Calculated properties

PBEsol gives the (101) surface of HfAgGe2 in P4/nmm (3.6 Å film) a work function Φ of 4.58 eV.

r2SCAN+D3(BJ) predicts that lutetium iridium oxide (Lu6IrO12) in R-3 has a volume of 12.6 Å^3/atom.

rVV10 predicts that a thin (100)-oriented layer of intermetallic MgLaY (about 8 Å thick) has a work function Φ of 3.22 eV.

PBEsol gives bismuth aluminum telluride (BiAlTe3) in P21/m an E_form of -0.21 eV/atom.

PBEsol gives the (010) face of intermetallic Ba3Ag2Sn2 in C2/m (9.9 Å film) a calculated Eg of 0.00 eV.

HISS predicts that the (101) face of intermetallic V8Ru in I4/mmm (5.6 Å film) has a calculated Eg of 0.00 eV.

r2SCAN predicts that Ga_{Fe} (next to 8 Fe) in intermetallic Fe3Al in Fm-3m (16.7% Ga) (remark: doubtful: the cells may differ in a second way, such as a distortion that only some of them made, so their differences needn't come from the stated change) has an electronic density of states near the Fermi level (within about 0.4 eV) of 0.600 states/eV per atom, a spin polarisation of the electronic states near the Fermi level of -44.37 %, a total magnetic moment per cell of 12.25 μ_B and a max. atomic spin moment ms of 2.815 μ_B.

r2SCAN gives a thin (001)-oriented layer of intermetallic Ti5WRu6 (about 13 Å thick ({110} on the underlying cubic axes), with Ir for the outermost Ru) an electronic density of states near the Fermi level (within about 0.2 eV) of 0.375 states/eV per atom.

r2SCAN gives a nanosheet of CCuN2 in Cmcm (1 layer) an electronic density of states near the Fermi level (within about 0.4 eV) of 0.315 states/eV per atom.

PET-MAD-S 1.6 (machine-learned potential) predicts that a neutral Au interstitial in Pd11Au4In9 in Cmmm (48-atom cell, from the pure elements) has an E_f of 1.88 eV.

HSE06 predicts that HfSiC2 in Pmc21 has a length of lattice vector a of 3.339 Å, a lattice parameter b of 6.163 Å, a unit-cell parameter c of 4.890 Å, a density ρ of 7.611 g/cm3, a mean distance to the closest neighbouring atom of 1.942 Å and a shortest nearest-neighbor distance of 1.847 Å.

r2SCAN+SOC predicts that intermetallic W3AgRh8 in P1 (far pair) (remark: doubtful: the average over energy may be far from the value at the Fermi level itself, and can even change the other way) has an electronic density of states near the Fermi level (within about 0.4 eV) of 0.671 states/eV per atom.

r2SCAN+rVV10 gives the (110) face of lanthanum yttrium nickel germanide (LaYNi2Ge4) in Amm2 (7.4 Å film) a work function Φ of 3.86 eV.

r2SCAN predicts that the (10-11) face of intermetallic WPd4 in R-3m (4.8 Å film) has a work function Φ of 4.80 eV.

r2SCAN gives the (110) face of intermetallic Fe2CoNi in Pmmm (8.1 Å film) a work function Φ of 4.94 eV.

mBEEF gives the (100) face of C2Ge5Si3 in Imm2 (7.2 Å film) an electronic density of states near the Fermi level (within about 0.2 eV) of 0.255 states/eV per atom.

LDA predicts that the (100) surface of FrK2NbO4 in I-42m (16.2 Å film) has a CBM depth below vacuum of 2.69 eV.

r2SCAN predicts that a neutral H interstitial in SrAcFeO4 in I4mm (35-atom cell) has a greatest distance moved by any host atom of 0.251 Å.

LDA gives HfS3 in P21/m a harmonic mean of the directional hole effective masses of 0.636 mₑ.

HISS gives the (10-10) surface of CaZnGe in P-62m (11.9 Å film) an electronic density of states near the Fermi level (within about 0.2 eV) of 0.140 states/eV per atom.

r2SCAN predicts that calcium magnesium lanthanum selenide (CaMgLa4Se6) in P2/m has an E_form of -2.09 eV/atom.

HISS gives intermetallic MgGa6Al in P4/mmm an electronic density of states near the Fermi level (within about 0.4 eV) of 0.310 states/eV per atom.

PBEsol gives F4K2O2Os in C2/m (remark: doubtful: two programs disagree under PBEsol) a volume of 14.4 Å^3/atom.

optB86b-vdW predicts that neutral v_{F} in FNa3Po in Pm-3m (40-atom cell) (remark: doubtful: the moment doesn't fit the electron count, so bands are partly filled on this k-mesh) has a calculated largest spacing between adjacent energy levels near the Fermi level of 0.634 eV and a calculated energy gap between occupied and unoccupied states of 0.000 eV.

HSE06 predicts that Ga2MgN8P2Zn3 in P1 has a polycrystalline transverse sound velocity of 4.515 km/s and a Debye temperature from elastic wave velocities of 678.3 K.

PBEsol gives GeMgO4Zn in Imma a polycrystalline transverse sound velocity of 4.000 km/s and a Debye temperature from elastic wave velocities of 612.5 K.

PET-OMat-S (machine-learned potential) predicts that the (001) face of chromium hafnium carbide (Cr2Hf2C3) in C2/m (14.5 Å film) has a γ_surf of 2.11 J m⁻².

LDA predicts that Au_{Si} in hafnium silicide (Hf2Si) in I4/mcm (1 in 8) (remark: doubtful: it includes the strain energy of another functional's geometry) has a substitution energy of 1.79 eV.

HISS gives a neutral Po vacancy in a sheet of RhPoBr (36-atom cell) a calculated largest spacing between adjacent energy levels near the Fermi level of 1.534 eV and a calculated energy gap between occupied and unoccupied states of 1.534 eV.

HSE12s predicts that the (11-20) face of intermetallic Sc4PtNi3 in R-3m (11.2 Å film) has a work function Φ of 3.54 eV.

TPSS gives BaRu2O6 in P-31m (remark: doubtful: the average over energy may be far from the value at the Fermi level itself, and can even change the other way) an electronic density of states near the Fermi level (within about 0.4 eV) of 0.584 states/eV per atom.

r2SCAN+D3(BJ)-ATM predicts that neutral v_{As} (site 1 of 6) in Al3As3InP in P3m1 (48-atom cell, from the pure elements) (remark: doubtful: it includes the strain energy of another functional's geometry) has an E_f of 4.12 eV.